Simulation summary

rutile (titanium dioxide), Ga_Ti–Ga_Ti pair, charge -1, spin 1/2, about C2 symmetry, nucleus: Ti with 6 O at 1.92 to 2.01 Å, 4.53 Å from the atom with the most spin, mean of 2 alike by r²SCAN on HSE06 geometries (remark: this charge is never the stable one) => quadrupole coupling eQVzz/h of ⁴⁷Ti -19.9 MHz, net spin on the atom (in its Voronoi cell) 0.000 electrons
hafnium silicate [I4₁/amd], P_Si–Ti_Hf pair, charge 0, spin 1/2, about C2v symmetry, nucleus: Ti with 8 O at 2.08 to 2.63 Å, part of the defect and with the most spin by HSE06 (remark: not checked against measurements) => quadrupole coupling eQVzz/h of ⁴⁷Ti -44.7 MHz, field-gradient asymmetry η 0.83
tetragonal SrTiO3 [I4/mcm], Rh on Ti's site, charge +1, spin 1, about C1 symmetry, nucleus: Ti with 6 O at 1.85 to 2.14 Å, 3.99 Å from the atom with the most spin, mean of 2 alike by HSE06 (remark: not checked against measurements; some of the distortion may be the host's own) => quadrupole coupling eQVzz/h of ⁴⁷Ti 21.3 MHz, field-gradient asymmetry η 0.26
monoclinic zirconia [P2₁/c], Ga_Zr–Ti_Zr pair, charge 0, spin 1/2, about C1 symmetry, nucleus: Ti with 7 O at 1.85 to 2.48 Å, part of the defect, 1.96 Å from the atom with the most spin by DD-PBE0 on HSE06 geometries (remark: not checked against measurements; a lower, rearranged state exists) => quadrupole coupling eQVzz/h of ⁴⁷Ti 24.2 MHz
4H-silicon carbide, C_Si–Ti_Si pair, 4H polytype, charge -1, spin 1/2, on the quasi-cubic site of Si and the quasi-cubic site of Si, about C1 symmetry, nucleus: Ti with 4 C at 2.05 to 2.10 Å, part of the defect and with the most spin by PBEsol on HSE06 geometries (remark: not checked against measurements) => quadrupole coupling eQVzz/h of ⁴⁷Ti 30.4 MHz
wurtzite aluminum nitride, Li_Al–Ti_Al pair, charge +1, spin 1, about C1 symmetry, nucleus: Ti with 4 N at 1.84 to 1.94 Å, part of the defect, 5.0 Å from the atom with the most spin by HSE06 (remark: not checked against measurements; the ground state is unsure; the sign means little, as η is near 1) => quadrupole coupling eQVzz/h of ⁴⁷Ti 20.1 MHz, field-gradient asymmetry η 1